DFT results

compound, system, method, remark, result
the aqueous cleavage of the Sn-O bond of Sn(OH)3-OSn(OH)2CH3 (a cluster model of a tin-oxo resist) by water, "3 further explicit waters, in pure water, hydrolysis", r2SCAN-D4/SMD//B3LYP-D4, "this method missed its lab check; the metal has fewer neighbors than in many solids, so may react far more easily than its film; the metal may hold too few waters; ωB97M-V's barriers on metals are below measured ones; forms with a further bridge, which can be much lower, were left out", Gibbs free energy barrier at 25 °C (largest rise from the reactants or any preceding minimum) 39.9 kJ mol⁻¹; log10 of the Eyring rate constant per bond (s⁻¹) in pure water at 25 °C 5.8
clean (0001) surface of ruthenium, "HfCl4 adsorbed on a full inhibitor layer of butanal (bound by butanal → C4H7O* + ½ H2; 3.8 per nm²), less one molecule per cell,, surface cell area 1.57 nm², p = 10 Pa", transition-state theory on r2SCAN+rVV10, "not checked against measurements; the inhibitors move aside, over an unknown barrier; with estimated vibrations", "log10 θ_eq of the intact molecule at 250 °C, neglecting reactions 0.0"